compound	space group	system	method	D(E) averaged from about 0.4 eV below to about 0.4 eV above E_F [states/eV per atom]
ordered In0.75Ga0.25Sb	C2	neutral vacancy on the Sb sublattice (site 2 of 2), 24 atoms per supercell	r2SCAN meta-GGA	0.396